Calculated properties

## N2 molecule at an interstitial site in amorphous InGaZnO with an In:Ga:Zn ratio of 1:2:1, cavity-adjacent position occupied in the 0 charge state by molecular N2, both N atoms uncoordinated by metal, εF at the CBM, chemical potential taken from N2 gas
DD-PBE0 results
remark: a learned potential made the glass; not checked against measurements; without dispersion; one site in one model
formation energy at charge 0: 1.29 eV

## gaseous CoH(CO)2, name: dicarbonylhydridocobalt
ωB97M-V//ωB97X-D3(BJ) results
remark: spin-contaminated
energy change on structural relaxation of the cation after vertical ionization: -1.08 eV
energy change on structural relaxation of the anion after vertical electron attachment: -0.36 eV

## Si(100)-(2×1):Cl with one Cl on each dimer atom, etch step Cl(g) → Cl (on the site's own Si), with the surface's Ge-Si (the named bond) parted (the first reaction of Cl• near the Si-Ge back bond of (*Ge)(*Si)SiCl2; once the site has reacted with 1 Cl2; Ge in place of one of the site's Si neighbours), 1.18 nm² supercell
r²SCAN+rVV10 results
remark: includes the strain of a crowded layer; the saddle may be that of another motion
interatomic Si-Cl distance in the activated complex (bond made by the reaction): 3.39 angstrom
lower bound on the imaginary frequency of the first-order saddle point: 37 cm-1

## monoclinic (P21/c) ZrO2 with Lu on 6.25% of the cation sites and Ta on 6.25% of the cation sites, stress-free, one quasi-random Zr28Lu2Ta2O64 cell
r2SCAN results
remark: not checked against measurements
ε∞ (mean): 4.85

## shorted capacitor of monoclinic (P21/c) ZrO2 (001) between Ti-ended TiN(111) electrodes, 8 cation planes thick, clamped to the polar phase's lattice, twofold axis a along the polar phase's long axis, rock-salt TiN strained to fit the film, abrupt single-domain model
LDA on r²SCAN+rVV10 geometries results
remark: not checked against measurements
ΔE vs. the same capacitor with a polar film: 3 meV per formula unit
part of the energy relative to the polar capacitor that comes from the two interfaces and the field: 0.39 J/m²

## the gas-phase dissociative electron attachment e⁻ + BHI2 → BI2 + H⁻
CCSD(T)//ωB97X-D3(BJ) results
remark: not checked against measurements
thermochemical reaction threshold ΔE(0 K): 3.56 eV

## an isolated pair of neutral N and K atoms, lowest electronic state found, classical scattering by the repulsive part of the potential, by centre-of-mass energy
scalar-relativistic PBE0 results
remark: not checked against measurements
transport cross-section σtr at E = 100 eV: 2.02 Å²
transport cross-section σtr at E = 300 eV: 1.17 Å²
transport cross-section σtr at E = 1000 eV: 0.499 Å²
transport cross-section σtr at E = 3000 eV: 0.196 Å²

## AlN in the NaCl (B1) structure containing 25% zinc and 25% silicon on the metal sites, stress-free, Al24Zn12Si12N48 SQS supercell, one configuration
HSE06 on r²SCAN+rVV10 geometries results
remark: not checked against measurements
valence band top measured from that of the wurtzite phase, using anion alignment: -0.19 eV
CBM offset from the wurtzite phase with alignment at the anions: 0.02 eV

## dissociation of OsOF3 into OsOF2 and F in the gas phase
ωB97M-V//ωB97X-D3(BJ) results
remark: not checked against measurements
bond dissociation energy at 0 K: 3.48 eV

## amorphous In-Ga-Zn-O (In:Ga:Zn = 2:1:1), O atom (bonded to 3 In and 1 Zn; 3.37 Å from the defect) at interstitial H (charge -1; as H on metal; nearest metals In at 1.7 Å, Zn at 2.3 Å, Ga at 3.0 Å, In at 3.4 Å and In at 3.4 Å)
LAK on r²SCAN geometries results
remark: such values missed their lab check; a learned potential made the glass; usually not the lowest form at this charge
C_Q(¹⁷O): 3.03 MHz

## 4H-SiC in P63mc, Sr on Si's site, 4H polytype, quasi-cubic (k) Si site, charge -2, no free-carrier scattering, 1e20 defects/cm³
PBEsol (partly with r²SCAN force constants) + T-matrix and Boltzmann transport results
remark: the same calculation in r2SCAN missed its lab check on dopants that give free carriers; the defect's scattering is probably a little low; from a small supercell, whose images affect the defect strongly
average phonon-defect relaxation rate 1/τ at 2 THz, force-constant change only: 1.1 ns⁻¹
average phonon-defect relaxation rate 1/τ at 3 THz, force-constant change only: 10 ns⁻¹
average phonon-defect relaxation rate 1/τ at 4 THz, force-constant change only: 240 ns⁻¹
average phonon-defect relaxation rate 1/τ at 6 THz, force-constant change only: 110 ns⁻¹
average phonon-defect relaxation rate 1/τ at 8 THz, force-constant change only: 130 ns⁻¹
average phonon-defect relaxation rate 1/τ at 12 THz, force-constant change only: 79 ns⁻¹

## Si-Si bond cleavage in SiHF2-SiH3 (a cluster model of silicon) by HF2⁻ in aqueous solution, associative pathway, 3 additional explicit waters, etchant concentration 1 mol/L
ωB97M-V/C-PCM//B3LYP-D4 results
remark: this method missed its lab check; in ωB97M-V/SMD it lies below a neighboring minimum, so is no barrier from that side
Gibbs free energy of the fourth transition state (2 H transfers) relative to the separated reactants at 25 °C: 20.3 kJ mol⁻¹

## bare Co(0001), reaction [C2H5O]* + MoO2Cl2 → Cl* + [C2H5O]MoO2Cl at a full inhibitor layer of ethanol (bound by EtOH → C2H5O* + ½ H2; 5.4 per nm²), 1.47 nm² cell, gas at 10 Pa
transition-state theory on rev-vdW-DF2//r²SCAN+rVV10 results
remark: not checked against measurements; the separated products may be too high; with estimated vibrations
Arrhenius activation energy for product desorption into the gas phase at 400 °C: 1.09 eV
log10 k_des (k_des in s⁻¹) for the gaseous product at 400 °C: 10.3

## interstitial O in a-InGaZnO4 at a reduced density of 4.75 g/cm³, relative to (1/2)O2 with EF at the CB minimum, site whose relaxed q = 0 state is a peroxy group, bonds in Å: first O to Zn 1.92 and In 2.20, second O to In 2.14 and 2.31
r2SCAN results
remark: a learned potential made the glass; not checked against measurements, and a related check on crystals missed; a single hole may be bound too weakly; one site in one model; includes a lasting rearrangement of the glass
formation energy at charge -1: 0.24 eV

## clean Ru(0001) surface, surface Ru atom (bonded to 9 Ru, and to C of the adsorbate; level with the adsorbate-free surface's top heavy atom; one of 4 alike) beside intact adsorbed PhSH, surface concentration Γ = 0.99 nm⁻²
r²SCAN+rVV10 results
remark: at best metastable, as a reacted form is lower
shortest Ru–Ru bond: 2.60 angstrom
max. Ru-Ru bond distance: 2.76 angstrom
Ru–C bond length to the adsorbate: 2.17 angstrom

## displacement of one H2O from aqueous [Mn(H2O)6]³⁺ by Cl⁻ to form [MnCl(H2O)5]²⁺
LC-ωPBE-D3(BJ)/SMD//B3LYP-D4 with no outer waters results
remark: the same calculation in ωB97M-V/SMD missed its lab check; the method's mean absolute error on like measurements is 8.8 log units
common logarithm of the equilibrium binding constant at 25 °C: 16.8

## interstitial H in amorphous In-Zn oxide (In:Zn = 5:1), 174-atom sample no. 5
DD-PBE0 results
remark: a learned potential made the glass; not checked against measurements
E_CBM − ε(+1/-1) for the lowest-energy site at each q (hydride only at q = -1): -1.00 eV
thermodynamic (+1/-1) level measured downwards from the conduction band minimum, with the site optimized separately for each charge state: -0.49 eV

## 2H-AlN, Fe replacing Al, q = -1, spin state 2S = 4
r2SCAN results
off-center displacement of Fe: 0.02 angstrom

## YAl3N4 in Cm, Ga on Y's site, an ordered alloy
HSE06 results
remark: a charge may not be stable
zero-phonon line (ZPL) for electron capture at q = +1: 3.44 eV
reorganisation energy λ for electron capture by a centre of charge +1: 0.87 eV
⟨ħω⟩ (e⁻ capture, initial q = +1): 68 meV
lower bound on the electron–phonon coupling strength (Huang–Rhys S) for electron capture at defect charge +1: 12.9
configuration-coordinate crossing-point barrier for electron capture by the +1 charge state: 1.90 eV
luminescence band maximum for radiative capture of an electron by the defect with charge +1: 2.57 eV

## CH2C(O)CHNCH2O* → CH2NCHC(CH2)O* + O* on Cu(111)
optB88-vdW//rev-vdW-DF2 results
remark: not checked against measurements
ΔEr (each adsorbed species calculated separately): 0.68 eV

## reactant complex of the gas-phase reaction Hf(CH3O)(MeCp)2(CH3) + B(OH)(OSiH3)2 → Hf(OB(OSiH3)2)(CH3O)(MeCp)(CH3) + MeCpH, singlet; second reactant: a molecular model of boron's hydroxyl; surface modeled: silica; MeCpH: 1-methylcyclopentadiene
PW6B95-D3(BJ)//ωB97X-D3(BJ) results
remark: not checked against measurements
H_rel (298 K, separated reactants as zero): -63.0 kJ mol⁻¹

## bare Cu2O(111) surface, ordered monolayer of the phosphonic acid C6H2F5O3P (R-PO(OH)2 → RPO3H* + H*, R = pentafluorophenyl, H* on a surface anion), 3.23 molecules per square nanometre, with 2 in the computational cell
rev-vdW-DF2 results
remark: not checked against measurements; a non-stoichiometric surface may be more stable; includes a rearrangement of the surface
monolayer formation energy per molecule from the uncoated substrate and the vapor (negative values favorable): -2.68 eV
reaction energy per unit area relative to the uncoated surface and gas-phase molecules (negative = favorable): -8.7 eV/nm²

## hydroxylated (101) face of α-cristobalite SiO2 with 4.9 OH nm⁻² present as single silanols, band of the scissor of NH2 bonded to Mo (one mode per cell) at the reacting site after the step O-MoCl4* + NH3 → O-MoCl3(NH2)* + HCl (earlier: MoCl5 binds at O-H and loses Cl as HCl), 1.6 nm² surface cell
PBEsol results
remark: not checked against measurements; the product may have lower forms
IIR per cell (E ⊥ surface): 4.2 km/mol

## gas-phase reaction HN(CH3)2 + SiH(NH2)3 → H2 + Si(NH2)3(N(CH3)2), second reactant: a molecular model of a hydride on nitride; surface modeled: silicon nitride
ωB97M-V//ωB97X-D3(BJ) results
remark: not checked against measurements
enthalpy of reaction at 298 K: -62.5 kJ mol⁻¹
reaction Gibbs energy ΔrG at 100 °C and 1 bar: -40.2 kJ mol⁻¹
reaction Gibbs energy ΔrG at 200 °C and 1 bar: -34.4 kJ mol⁻¹
reaction Gibbs energy ΔrG at 300 °C and 1 bar: -28.9 kJ mol⁻¹
reaction Gibbs energy ΔrG at 400 °C and 1 bar: -23.7 kJ mol⁻¹

## gas-phase dissociation InCl3(PH3)⁺ (in loosely held pieces) → InCl2(PH3) + Cl⁺
ωB97M-V//ωB97X-D3(BJ) results
remark: not checked against measurements; DFT may falsely share the charge between the ion's pieces
energy change on dissociation at 0 K: 7.25 eV

## 2×1 reconstruction of the Si0.5Ge0.5 (100) surface terminated with one hydrogen per dimerized atom, reaction Si-H* + SiH4 → Si-SiH3* + H2, surface cell area 1.22 nm²
optB88-vdW//r²SCAN+rVV10 results
remark: r2SCAN+rVV10 missed its lab check on barriers; one random arrangement of the alloy; other bonds change too
surface reaction barrier starting from the adsorbed state: 2.12 eV
ΔETS (vs. separated reactants): 1.85 eV

## gas-phase dissociation MoO2MeCl → Mo(O)MeCl + O
CCSD(T)//ωB97X-D3(BJ) results
remark: not checked against measurements; some of this molecule's thresholds have a large triples correction
bond dissociation energy at 0 K: 6.53 eV

## reaction Ru(CH3NC(CH3)NCH2)* → Ru* + CH3NC(CH3)NCH2* on Ru/Si-terminated CsCl-type RuSi(110)
harmonic transition-state theory on rev-vdW-DF2 results
remark: this method missed its lab check on barriers; the saddle is mainly another motion than the bond's breaking
log10 of the forward rate coefficient in s⁻¹ at 200 °C: -1.0
log10 of the forward rate coefficient in s⁻¹ at 300 °C: 1.7
log10 of the forward rate coefficient in s⁻¹ at 400 °C: 3.5
log10 kb (s⁻¹ per site, unit coverages) at 300 °C: 6.7

## hydroxylated (-111) surface of monoclinic ZrO2, with 4.5 bridging OH groups per nm², pyridine adsorbed, 1.33 nm² surface unit cell, gas-phase pressure of 10 Pa
transition-state theory on optB88-vdW//r²SCAN+rVV10 results
remark: not checked against measurements; includes a rearrangement of the surface
log10 θ_mol,eq (fractional, non-reactive) at 250 °C: -1.8

## gaseous propionic acid (EtCOOH), C atom (bonded to 2 H and 2 C), isolated molecule
PBEsol ΔSCF on r²SCAN+rVV10 geometries results
C 1s CEBE (vs. vacuum, calibrated to one measured line): 291.46 eV
C 1s core-level shift with respect to C bound to 4 H atoms in gaseous CH4: 0.62 eV

## the gas-phase oxidative addition Ir(CH2CHCH2)(CO)3 + Si2H6 → Ir(CH2CHCH2)(SiH3)2(CO)3
transition-state theory with Eckart tunneling on r²SCAN-D4//ωB97X-D3(BJ) results
remark: the same calculation in ωB97M-V missed its lab check on rates; part of the path wasn't followed, so the barrier may be higher; may be far slower at low pressure
log₁₀[k∞(100 °C)/(cm³ molec⁻¹ s⁻¹)]: -23.6
log₁₀[k∞(200 °C)/(cm³ molec⁻¹ s⁻¹)]: -21.7
log₁₀[k∞(300 °C)/(cm³ molec⁻¹ s⁻¹)]: -20.4
log₁₀[k∞(400 °C)/(cm³ molec⁻¹ s⁻¹)]: -19.5

## the gas-phase dissociative electron attachment e⁻ + Si(vinyl)Cl → SiCl⁻ + C2H3
CCSD(T)//ωB97X-D3(BJ) results
remark: not checked against measurements
thermochemical reaction threshold ΔE(0 K): 2.36 eV